Simulation summary

We ran rev-vdW-DF2 on an ordered monolayer of the alkyne C20H38 (R-C≡CH → RCC* + ½ H2, R = octadecyl) on bare Al(111) (3.63 molecules per nm², 1 per cell) (remark: not checked against measurements) and found that its substrate work function before coating is 4.28 eV. When an ordered monolayer of the amine C8H19N (R-NH2 → RNH2*, R = octyl) on bare TiC(100) surface (2-molecule cell, 4.29 molecules/nm²) is calculated with optB88-vdW on rev-vdW-DF2 geometries (remark: not checked against measurements; noisy by about 0.05 eV), the substrate work function before coating is 4.70 eV. We ran optB88-vdW on rev-vdW-DF2 geometries on an ordered monolayer of C6H6O (R-OH → RO* + ½ H2, R = phenyl) on pristine (111) facet of Ag (2-molecule cell, 3.97 molecules/nm²) (remark: not checked against measurements; noisy by about 0.05 eV) and found that its substrate work function before coating is 4.81 eV. When an ordered monolayer of the carboxylic acid C7H6O2 (R-COOH → RCOO* + ½ H2, R = phenyl) on pristine (0001) facet of Re (2-molecule cell, 3.81 molecules/nm²) is calculated with BEEF-vdW on rev-vdW-DF2 geometries (remark: not checked against measurements), the substrate work function before coating is 5.24 eV.